DFT results

Formula	Space group	Theory	Result
Cu4TiTe4	No. 121	HSE06	computed minimum direct energy gap 1.84 eV
SrCaP2	P-62m	HSE06	computed minimum direct energy gap 1.83 eV; computed band gap in the presence of spin-orbit coupling 1.12 eV
Sr5Bi2O2	No. 123	HSE06	computed minimum direct energy gap 1.19 eV; computed band gap in the presence of spin-orbit coupling 0.63 eV; mass per unit volume 5.67 g/cm³; E_hull (compound itself excluded from the hull) 53 meV atom⁻¹
melilite-type Sr2MgGe2O7	-	HSE06	computed minimum direct energy gap 5.57 eV